Simulation summary

r²SCAN ΔSCF on r²SCAN+rVV10 geometries run on amorphous Al2O3 with 7.2 OH per nm², surface O atom (bonded to 3 Al, and to In of the adsorbate; 1.8 Å below the adsorbate-free surface's top heavy atom) beside intact adsorbed InCl3, coverage 0.90 per nm² (remark: its lab check passed, but had no case like this; one small patch, and a learned potential made the glass; the surface is metastable, as it has a lower form; a bond of the surface opens) finished: O 1s core-electron binding energy (CEBE) from the adsorbate-free substrate's vacuum level on a scale anchored to one measured line = 535.93 eV, O 1s binding energy shift relative to the substrate peak = -0.10 eV, initial-state O 1s chemical shift referenced to the substrate signal = 0.07 eV, relaxation contribution to the O 1s chemical shift with respect to the substrate peak = -0.17 eV
r²SCAN+rVV10 run on t-HfO2 (space group P42/nmc) co-doped with 6.25% La and 6.25% Gd on cation sites plus 3.12% compensating V_O per O site, cell and ions relaxed to zero stress, single Hf28La2Gd2O62 SQS cell (remark: not checked against measurements; the tetragonal cell is distorted, and is tetragonal only on average) finished: Hill bulk modulus, BH = 213 GPa, GH = 76 GPa
DD-r²SCAN run on β-Si3N4, Ge-vacancy pair (Ge_{Si}–V_{N}), N site in a shell of 3 Si, mean radius 1.73 Å, charge states +3 and +2 with net moments of 0 μB and 1 μB respectively (remark: one charge is never the lowest (negative U); such values missed their lab check) finished: photon energy of vertical emission on electron capture at charge +3, if radiative = 3.61 eV, vertical optical ionization energy, hole to the valence band, initial charge state +3 = 3.34 eV
scalar-relativistic r²SCAN run on Sr–Pt pair (neutral atoms, isolated), lowest unrestricted SCF solution located finished: ⟨S²⟩ at 0.35 Å = 6.02, ⟨S²⟩ at 0.4 Å = 6.01, ⟨S²⟩ at 0.45 Å = 1.01, ⟨S²⟩ at 0.5 Å = 2.01, ⟨S²⟩ at 0.6 Å = 2.01, ⟨S²⟩ at 0.7 Å = 2.00
LAK on r²SCAN geometries run on amorphous ternary oxide containing indium and gallium in a mole ratio of 1 to 2, In atom (bonded to 6 O; 3.96 Å from the defect) at an O vacancy (charge 0; the missing O was bonded to 1 In and 2 Ga; nearest metals Ga at 1.6 Å, Ga at 1.8 Å, In at 2.2 Å, Ga at 3.2 Å and Ga at 3.5 Å) (remark: such values missed their lab check, which had only other elements; a learned potential made the glass) finished: C_Q(¹¹⁵In) = -325 MHz
HSE06 on r²SCAN geometries run on amorphous ternary oxide containing gallium and zinc in a mole ratio of 2 to 1, O atom (bonded to 2 Ga and 1 Zn; 3.85 Å from the defect) at an O vacancy holding two H (charge 0; as two H on metals; the missing O was bonded to 3 Ga; nearest metals Ga at 1.9 Å, Ga at 2.0 Å, Ga at 2.4 Å, Ga at 3.3 Å and Ga at 3.4 Å) (remark: such values missed their lab check; a learned potential made the glass) finished: ¹⁷O quadrupolar coupling constant C_Q = 4.54 MHz
ωB97M-V//PBE0-D3(BJ) run on gas-phase reaction Zr(CH3O)(MeCp)2(CH3) → Zr(MeCp)2(CH3) + CH3O (remark: not checked against measurements) finished: molar reaction enthalpy at 298 K = 421.3 kJ mol⁻¹
HSE06 on r²SCAN geometries run on InGaZnO4 (amorphous), In atom (bonded to 6 O; 2.97 Å from the defect) at interstitial H (charge -1; as H on metal; nearest metals Ga at 1.6 Å, Zn at 1.8 Å, Ga at 2.9 Å, In at 3.0 Å and Ga at 3.2 Å) (remark: such values missed their lab check, which had only other elements; a learned potential made the glass; usually not the lowest form at this charge) finished: C_Q(¹¹⁵In) = 111 MHz
rev-vdW-DF2//r²SCAN+rVV10 run on (10-14) CoCl2 with one additional CoCl2 unit, reaction Co(CO)* + 2 Cl* → CoCl2(CO)(g) at the added Co atom (originally bonded to 4 Cl), in-plane supercell area: 1.49 nm2 (remark: not checked against measurements; another spin state is close in energy) finished: energy required for desorption of the etch product = 1.44 eV
transition-state theory on r²SCAN+rVV10 run on amorphous SiO2 surface with an OH density of 4.1 nm⁻², reaction Ru(PhEt)(Et-chd) → Ru(PhEt)* + Et-chd (Ru(PhEt)(Et-chd) = (1-ethyl-1,4-cyclohexadiene)(ethylbenzene)ruthenium) at a full inhibitor layer of acetic acid (bound by AcOH + OH* → C2H3O2* + H2O; 3.4 per nm²), less one molecule per cell,, A = 1.45 nm², P = 10 Pa (remark: not checked against measurements; crowded by its periodic images; from a constrained structure, not a true saddle; one patch of a glass that a learned potential made; the constraint may raise the top; the separated products may be too high; the slab has a lower form; the true top may be higher; with estimated vibrations) finished: log10(r_net / s⁻¹) per site at 150 °C, competing reactions neglected = -23.0, log10(r_net / s⁻¹) per site at 250 °C, competing reactions neglected = -19.0, log10(r_net / s⁻¹) per site at 350 °C, competing reactions neglected = -16.3
DFT (r2SCAN) run on Al2O3/Al0.25Ga0.75N(0001) interface with a nearby nitrogen vacancy, 6.1-Å depth in Al0.25Ga0.75N relative to interface 2, (000-1) (N-polar) Al0.25Ga0.75N face adjoining Al2O3, bonded to 1 Al plus 3 Ga atoms (remark: one site in one model; the same calculation in HSE06 missed its lab check) finished: thermodynamic charge-state transition energy (+3/+1) from the valence band top of Al0.25Ga0.75N = 0.02 eV, thermodynamic charge-state transition energy (+1/0) from the valence band top of Al0.25Ga0.75N = 2.67 eV
r²SCAN+rVV10 run on 4H-polytype SiC, (0001) surface with bilayer steps, remaining dangling bonds terminated by H, reaction H(g) + SiH3* → SiH2* + H2(g) (abstraction by a radical) at a surface C atom at a step's edge, H adsorbed on a neighbouring C atom, 2.62 nm² slab cell finished: zero-point energy correction to the reaction energy from the separated reactants to the separated products = 0.00 eV
TASK on r²SCAN geometries run on hexagonal GaN (P63mc) with Ge substituting for 6.25% of the Ga atoms (2.7×10²¹ cm⁻³), regularly spaced neutral dopants, constrained to the pristine r2SCAN cell, no SO coupling (remark: not checked against measurements; the Fermi level is uncertain) finished: εF − εc = 1.889 eV
r²SCAN with semicore states run on amorphous In-Zn oxide (In:Zn = 5:1), In atom (bonded to 5 O at 2.10 to 2.29 Å), defect-free, quenched sample 2 (remark: such values missed their lab check, which had only other elements; a learned potential made the glass) finished: C_Q(¹¹⁵In) = -169 MHz
scalar-relativistic r²SCAN run on H–Bi pair (neutral atoms, isolated), lowest-lying state found, central collision (b = 0), energy in the centre-of-mass frame (remark: not checked against measurements) finished: distance of closest approach at 300 eV = 0.3904 angstrom, distance of closest approach at 1000 eV = 0.2321 angstrom, distance of closest approach at 3000 eV = 0.1349 angstrom
r²SCAN+rVV10 run on otherwise bare Si0.25Ge0.75(001)-2×1, reaction Cl* + H* → HCl(g) (recombinative desorption) at the two atoms of one dimer (Si-Cl and Si-H), 2.51 nm² simulation cell (remark: one random arrangement of the alloy) finished: ZPE contribution to the reaction energy, taken to the separated products = -0.08 eV